Calculated properties

Compound & Case & Theory & Remark & Initial-state Zn 1s binding-energy shift (relative to its element's mean in the defect-free film) [eV] & Initial-state Zn 1s binding-energy shift (relative to the same atom without the defect) [eV] \\
\hline
amorphous phase of InGaZnO4 (270 K/ps quench) & Zn atom (bonded to 5 O; 3.72 Å from the defect) at an O vacancy holding one H (charge -1; as H on metal; the missing O was bonded to 2 In and 1 Ga; nearest metals In at 1.8 Å, Ga at 2.1 Å, In at 2.4 Å, In at 3.5 Å and Ga at 3.5 Å) & DFT (r2SCAN) & not checked against measurements; a learned potential made the glass; it may ionize in a larger cell; metals trap two of the electrons, and in HSE06 such forms are almost never as stable as charge +1; without the cell's charged background, about 0.2 eV higher per unit of positive charge; with the core hole its sign may differ & -0.05 & -0.31 \\